Computed values

Q: What does PBEsol at r2SCAN's lattice give for O on N's site in Si2N2O (Cmc21) (charge +1, C1 symmetry, atom: the defect's O, with 3 Si as neighbours)?
A: The Einstein frequency along the stiffest axis (all other atoms fixed) is 643 cm-1.

Q: What does PBEsol ΔSCF on r2SCAN geometries give for a Sn_Si-S_Si pair in Si (charge 0, atom: Sn with 3 Si at 2.53 Å and 1 S at 2.63 Å, part of the defect) (remark: such values missed their lab check, which had only other elements; one k-point can split like atoms by about 0.3 eV)?
A: The ΔEB(Sn 3d) relative to Sn_Si (q = 0) is 0.45 eV.

Task: estimate the r2SCAN+rVV10 with HSE06 band edges + a hydrogenic model with r2SCAN's band mass result for As_Te in t-Te (remark: an unsure finite-size correction; spin-orbit coupling matters here, and is left out; this method missed its lab check).
Answer: transition level ε(0/-1) measured from the VBM 0.00 eV and transition level ε(0/-1) measured down from the CBM 0.61 eV

Q: What does r2SCAN+rVV10 give for an Ag(110) substrate with a pseudomorphic Rh coating (2 monolayers)?
A: The electron work function is 4.89 eV, the shortest bond from the contact layer to a substrate Ag atom is 2.97 Å, the mean Bader charge per first-layer atom is -0.07 e, the size of the outermost atomic layer's Hirshfeld spin moment, per atom is 1.16 μ_B and the surface d-band center vs. EF, top layer is -1.52 eV.

Task: estimate the CCSD(T)//ωB97X-D3(BJ) result for the formation of the CFBrI⁺/F⁻ ion pair in electron collisions with free CF2BrI molecules (remark: not checked against measurements).
Answer: thermochemical onset at 0 K 9.23 eV

Q: What does rev-vdW-DF2 give for SiN adsorbed on Si-terminated CoSi2(111)?
A: The Bader charge on the adsorbate (net) is -0.92 e, the adsorbate-induced work function change, one adsorbate per 1.12 nm² is -0.08 eV and the highest-frequency harmonic mode of the adsorbate is 1010 cm-1.

Q: What does LAK give for LiIr3 (Imm2) (r2SCAN structure, axes a < c < b)?
A: The average Fermi velocity is 6.16 ×10⁵ m/s.

Task: estimate the HSE06 + one-dimensional multiphonon theory result for V_In in InP (overall spin moment 1 μB when the defect charge is -2, 0 μB when it is -3) (remark: the carrier changes its orbital on the way; such values missed their lab check badly, and real capture can be far faster).
Answer: direct multiphonon electron capture cross-section at 300 K, charge state -2 1.2e-17 cm², direct multiphonon electron capture cross-section at 150 K, charge state -2 6.5e-18 cm², direct multiphonon electron capture cross-section at 450 K, charge state -2 1.4e-17 cm², electron trapping coefficient at 300 K via direct multiphonon emission, trap charge state -2 prior to capture 4.9e-10 cm³/s and Eσ for electron capture near 300 K, initial charge state q = -2 0.02 eV

Q: What does PBEsol + non-self-consistent spin-orbit coupling on rescaled r2SCAN geometries give for a freestanding 0.68 nm (110) film of Ir (Fm-3m, cubic) (slab of 5 atomic layers, ordered N adlayer (9.5 atoms/nm²) on the top surface, 300 K, transport along [1-10]) (remark: not checked against measurements; for the clean film: functionals differ widely on its moments)?
A: The fraction of the adsorbate-free film's ballistic conductance along the same lattice direction is 0.915.

Task: estimate the rev-vdW-DF2 result for the reaction Ru(hfac)* + H* → Ru* + Hhfac* on Ru(0001) (Hhfac: hexafluoroacetylacetone (enol), hfac: hexafluoroacetylacetonate) (remark: the saddle is only one stage's, and another may be higher; the barrier may be far too high, as the path may not begin at the reactant's lowest pose; DFT didn't follow the whole path).
Answer: dTS(Ru-O), breaking bond 2.21 Å, forming O-H bond distance at the TS 1.43 Å, modulus of the imaginary harmonic frequency of the transition structure on a rigid slab 1181 cm-1, net Bader charge on the adsorbate in the activated complex -0.92 e and zero-point energy correction to the forward activation energy -0.09 eV

Q: What does ωB97M-V//r2SCAN+rVV10 give for C2H2/α-cristobalite SiO2(101), single-silanol density 4.9 nm⁻² (associative (non-dissociative) adsorption at 0.61 nm⁻²) (remark: the same calculation in r2SCAN+rVV10 missed its lab check; at best metastable, as a reacted form is lower in r2SCAN+rVV10)?
A: The adsorption energy, negative when adsorption is favourable is -0.33 eV.

Q: What does DFT (r2SCAN) give for polar o-Hf0.5Zr0.5O2 with 12.5% of the cations replaced by Bi and 3.12% of the O sites left vacant as compensation (cell and ions relaxed to zero stress, single Hf14Zr14Bi4O62 SQS cell) (remark: not checked against measurements)?
A: The ⟨ε∞⟩ is 5.03.

Task: estimate the ωB97X-D3(BJ) result for the gas-phase abstraction HfI4 + CH3 → HfI3 + CH3I.
Answer: transition-state entropy at 298 K and 1 bar (relative to the separated reactants, doublet path) -112.4 J/(mol K) and zero-point contribution to the transition-state enthalpy (relative to the separated reactants, doublet path) 13.1 kJ/mol

Q: What does HSE06 on r2SCAN geometries give for Bi-substituted SiGe (F-43m, Ge-site dopant fraction 6.25%, dopant concentration 1.5×10²¹ cm⁻³) (chemically ordered alloy, periodic neutral impurities, r2SCAN lattice of the undoped host, spin-orbit coupling neglected) (remark: this method missed its lab check; the sampled k-points may miss some valleys)?
A: The m*e,opt is 0.367 m₀ and the Drude plasma frequency is 2.35 eV.

Q: What does r2SCAN+rVV10 give for a 5-layer stack of BN in Ab Bc Ab Ba Ab stacking (site letters run upward through the stack, cations lowercase and anions uppercase) (remark: not checked against measurements)?
A: The electrostatic potential offset of layer 2 relative to layer 1 (averaged over each layer's atoms, layers labelled from the bottom) is 139.0 mV, the interlayer electron transfer from layer 1 up to layer 2 is -3.29 ×10¹² cm⁻², the electrostatic potential offset of layer 3 relative to layer 2 (averaged over each layer's atoms, layers labelled from the bottom) is -115.3 mV, the interlayer electron transfer from layer 2 up to layer 3 is 3.24 ×10¹² cm⁻², the electrostatic potential offset of layer 4 relative to layer 3 (averaged over each layer's atoms, layers labelled from the bottom) is -2.9 mV and the interlayer electron transfer from layer 3 up to layer 4 is -0.01 ×10¹² cm⁻².

Q: What does PBE0-D3(BJ) give for the gas-phase reaction Be(OMe)2 → Be(OMe) + OMe?
A: The initial-state Be-O bond length for the ligand that is lost is 1.407 Å, the total Wiberg-Mayer bond order to the dissociating ligand is 0.43, the relaxed force constant of the cleaved bond, before cleavage is 383 N/m, the QTAIM charge of the leaving ligand in the reactant is -0.86 e and the ΔE_elec for dissociation into unrelaxed fragments is 502 kJ/mol.

Task: estimate the hybrid DFT (HSE06) result for a Li_Ga-F_N pair in GaN (most stable geometry for each charge state) (remark: not checked against measurements).
Answer: transition level ε(+1/0) measured from the VBM 0.33 eV, pressure coefficient of ε(+1/0) − EV -12 meV/GPa and pressure coefficient of the energy separation from the (+1/0) level up to the CBM 50 meV/GPa

Q: What does rev-vdW-DF2 give for the elementary step RhF* → Rh* + F* on Rh(111) in the presence of 23.8 preadsorbed B* per nm² (slab area 1.01 × 10⁻¹⁴ cm² per cell) (remark: the layer has a lower arrangement that the search missed; the saddle has no imaginary mode on a rigid slab; the surface itself rearranges; counts from the reactant's rearranged layer)?
A: The dTS(Rh-F), breaking bond is 2.67 Å, the net Bader charge on the adsorbate in the activated complex is -1.00 e and the zero-point energy correction to the forward activation energy is -0.01 eV.

Q: What does CCSD(T)//ωB97X-D3(BJ) give for neutral loss of NCO on electron ionization of gaseous GeH3(NCO) (products: GeH3⁺ + NCO + 2 e⁻) (remark: not checked against measurements)?
A: The thermochemical onset at 0 K is 12.18 eV.

Q: What does r2SCAN+rVV10 on rescaled rev-vdW-DF2 geometries give for C in place of one Ti atom 2.2 Å below the TiN(100) surface (structural relaxation displaces carbon from the site) (remark: the same calculation in rev-vdW-DF2 missed its lab check on pure metals; metastable, as a structure with a displaced host atom lies over 1 eV lower)?
A: The formation energy of substitutional C at the Ti site with respect to CH4(g) − 2 H2(g) and Ti(s) is 8.79 eV.

Task: estimate the r2SCAN-D4//PBE0-D3(BJ) result for the gas-phase reaction SiHF3 → SiHF2 + F.
Answer: BDE_298 663.3 kJ/mol

Task: estimate the hybrid DFT (HSE06) result for Pd_Si in zincblende SiGe (F-43m, cubic) (ordered alloy, total magnetic moment 1 μB for q = +1 and 0 μB for q = 0) (remark: the same atoms are lower as another defect; the spin is unsure).
Answer: transition level ε(+1/0) measured from the VBM 0.22 eV and transition level ε(+1/0) measured down from the CBM 0.87 eV

Q: What does HISS give for substitutional N on the O site in amorphous In-Zn-O (In:Zn = 1:2) (4-fold O site, pre-defect distances 1.95/2.03 Å to Zn and 2.12/2.51 Å to In) (remark: a learned potential made the glass; not checked against measurements, and a related check on crystals missed; one site in one model)?
A: The incorporation energy of ½N2 into the O vacancy (initial charge 0, final charge -1, Fermi energy at the CBM, negative if exothermic) is 0.75 eV and the incorporation energy of ½N2 into the O vacancy (initial charge +2, final charge -1, Fermi energy at the CBM, negative if exothermic) is 0.40 eV.

Q: What does DFT (r2SCAN) give for a Ga atom (neighbours O at 1.80, 1.81 and 1.90 Å; nearest metal Ga at 2.83 Å; 1.53 Å from the defect) with the most spin in its sphere at an O vacancy (charge +1; the missing O was bonded to 1 In and 2 Ga; nearest metals Ga at 1.5 Å, Ga at 1.7 Å, In at 2.4 Å, In at 3.4 Å and In at 3.7 Å) in a-InGaZnO4 obtained at a quenching rate of 270 K ps⁻¹ (remark: not checked against measurements; a learned potential made the glass; this method's Ga and In couplings were 30 to 70% too small in two measured radicals; the isotropic part lacks core polarization; this form is never the stable one in HSE06)?
A: The A_iso(⁶⁹Ga) is 1240 MHz, the ⁶⁹Ga principal HFCC (smallest in magnitude) is 1181 MHz, the gallium-69 principal hyperfine parameter A of intermediate magnitude is 1186 MHz and the gallium-69 principal hyperfine parameter A of largest magnitude is 1355 MHz.

Task: estimate the optB88-vdW//rev-vdW-DF2 result for the reaction (Cp)* + O* → cyclo[CCHCHCHCH]* + OH* on Mo(111) (remark: the same calculation in rev-vdW-DF2 missed its lab check; the barrier may be far too high, as the path may not begin at the reactant's lowest pose).
Answer: activation barrier with respect to the separately adsorbed reactants 1.34 eV

Q: What does LAK on r2SCAN geometries give for a Ga atom (bonded to 5 O; 3.30 Å from the defect) at interstitial H (charge -1; as H on metal; nearest metals Zn at 1.7 Å, Zn at 1.8 Å, In at 2.1 Å, In at 3.1 Å and In at 3.3 Å) in a-InGaZnO (In:Ga:Zn = 2:1:1) (remark: such values missed their lab check; a learned potential made the glass; usually not the lowest form at this charge)?
A: The C_Q (e²qQ/h) of ⁷¹Ga is 17.3 MHz.

Q: What does ωB97M-V//ωB97X-D3(BJ) give for the gas-phase dissociation GaCl3(NH3)⁺ → GaCl2(NH3) + Cl⁺ (remark: not checked against measurements)?
A: The D(0 K) is 7.21 eV.

Q: What does ωB97M-V//ωB97X-D3(BJ) give for gaseous Ru(EtCp)⁻ (triplet, anion of: (ethylcyclopentadienyl)ruthenium) (remark: a ground state's spin is unsure)?
A: The electronic energy difference E(quintet) − E(triplet) is -0.06 eV.

Q: What does DFT (r2SCAN) give for an O atom (bonded to 4 In; 3.69 Å from the defect) at interstitial H (charge -1; as H on metal; nearest metals In at 1.9 Å, In at 2.0 Å, In at 2.4 Å, Ga at 2.7 Å and Ga at 3.2 Å) in non-crystalline In-Ga oxide of metal composition In:Ga = 2:1 (remark: not checked against measurements; a learned potential made the glass; usually not the lowest form at this charge; without the cell's charged background, about 0.2 eV higher per unit of positive charge; with the core hole its sign may differ)?
A: The O 1s binding energy shift in the initial-state approximation, relative to the O mean in the pristine film is -0.24 eV and the initial-state chemical shift of the O 1s XPS binding energy from the same atom's defect-free value is -0.02 eV.

Q: What does HISS give for a Si dangling bond (backed by three C) near the interface of Al2O3 on 4H-SiC(0001) (0.8 Å into the 4H-SiC from interface 1, the Si face, (0001), of 4H-SiC against Al2O3, total charge 0, reaction: Si• + H2O → Si-OH + H) (remark: one path at one site in one model; an end point may not be fully relaxed; more than one step, with one saddle converged; not checked against measurements)?
A: The forward activation energy is 0.47 eV.

Q: What does PBEsol on rescaled r2SCAN geometries give for a free-standing 1.13 nm thick (11-20) film of MoP (P-6m2) (7 atomic layers) (remark: this method missed its lab check on elements' work functions)?
A: The Φ is 4.62 eV.

Q: What does LAK on r2SCAN geometries give for an In atom (bonded to 7 O; 3.91 Å from the defect) at an O vacancy holding two H (charge +2; as one H on metal and a hydroxyl; the missing O was bonded to 1 In and 3 Zn; nearest metals Zn at 1.8 Å, In at 2.0 Å, Zn at 2.4 Å, Zn at 2.4 Å and In at 3.6 Å) in a-InGaZnO (In:Ga:Zn = 5:1:6) (remark: such values missed their lab check, which had only other elements; a learned potential made the glass; includes a lasting rearrangement of the glass)?
A: The C_Q (e²qQ/h) of ¹¹⁵In is 182 MHz.